Calculated properties

DFT-HSE06 run on periclase (MgO), nickel incorporated on the magnesium sublattice (Ni_Mg), charge -1, spin 1/2, about D2h symmetry, nucleus: O with 5 Mg at 1.99 to 2.09 Å and 1 Ni at 2.23 Å, 2.23 Å from the atom with the most spin, mean of 2 alike finished: net p spin on the atom (in its PAW sphere) = 0.007 electrons